Simulation summary

RPBE//rev-vdW-DF2 predicts that the surface reaction Mo(NH2)(HF)F5(ads) → Mo(NH2)F5(ads) + HF(ads) on Mo/N-terminated β-Mo2N(001) (remark: this method puts whole depositions too far uphill) has a reaction energy E_rxn, non-interacting separate adsorbates of -0.01 eV.
RPBE//rev-vdW-DF2 predicts that the reaction Ti(CH3CH(CH3)O)2(NH)* → Ti(CH3CH(CH3)O)2N* + H* on N/Ti-terminated TiN(100) (remark: this method puts whole depositions too far uphill) has a reaction energy E_rxn, non-interacting separate adsorbates of 0.68 eV.
optB88-vdW//r2SCAN+rVV10 gives the reaction O-[C6H11]* + MoO2Cl2 → O-MoOCl2(O[C6H11])* at a full inhibitor layer of 3-hexyne (bound by hexyne + H* → C6H11*; 2.7 per nm²) on non-crystalline TiO2 with 4.1 surface OH groups per square nanometer (1.46 nm² supercell) (remark: not checked against measurements; one patch of a glass that a learned potential made) a ΔE, separated reactants → adsorbed products of -0.57 eV.
HSE06-D3(BJ)//r2SCAN+rVV10 gives the reaction WF6 → WF5* + F* at a full inhibitor layer of acetylacetone (enol) (bound by Hacac + NH2* → C5H7O2* + NH3; 3.4 per nm²), less one molecule per cell, on non-crystalline Si3N4 with 4.3 surface NH2 and 4.3 surface NH per square nanometer (1.16 nm² supercell) (remark: not checked against measurements; a product has no bond to the surface, and might desorb; a surface atom is drawn up, over an unknown barrier; its edge-sharing tetrahedra may be unusually reactive; one patch of a glass that a learned potential made; the slab has a lower form) a ΔE, separated reactants → adsorbed products of -1.17 eV.
rev-vdW-DF2//r2SCAN+rVV10 predicts that the reaction HfCp(NMe2)3 → Hf(C5H5)(NMe2)2* + NMe2* (HfCp(NMe2)3 = (cyclopentadienyl)tris(dimethylamido)hafnium) at a full inhibitor layer of benzaldehyde (bound by benzaldehyde → C7H5O* + ½ H2; 2.5 per nm²) on bare ruthenium(0001) (1.57 nm² supercell) (remark: not checked against measurements; the inhibitors move aside, over an unknown barrier) has a ΔE, separated reactants → adsorbed products of 1.68 eV.
r2SCAN+rVV10//rev-vdW-DF2 predicts that the reaction C2* → 2 C* on Si-terminated CoSi2(111) (remark: not checked against measurements; the surface itself rearranges) has a reaction energy E_rxn, non-interacting separate adsorbates of 1.62 eV.
RPBE//rev-vdW-DF2 predicts that the reaction Rh(acac)* → Rh* + acac* on Rh(211) (acac: acetylacetonate) (remark: this method puts whole depositions too far uphill) has a reaction energy E_rxn, non-interacting separate adsorbates of -0.06 eV.
optB88-vdW//rev-vdW-DF2 predicts that AlHCl(ads) → AlH(ads) + Cl(ads) on Al-terminated θ-phase CuAl2(001) (remark: this method puts whole depositions too far uphill) has a reaction energy E_rxn, non-interacting separate adsorbates of 0.09 eV.